Computed values

Formula	Space group	System	Method	Result
orthorhombic Co5NiCu2	Pmm2	V_Ni (q = 0), 32-site supercell	r2SCAN+rVV10	DOS near EF (about ±0.4 eV) 0.850 states/eV per atom; spin polarization near EF -67.38 %; total magnetization of the cell 38.99 μ_B; largest atomic spin magnetic moment 1.973 μ_B
hexagonal ordered Mn5Ge1.5Si1.5	P-62m	-	DFT-HSE06	DOS near EF (about ±0.4 eV) 0.332 states/eV per atom; spin polarization near EF -38.47 %; largest atomic spin magnetic moment 3.723 μ_B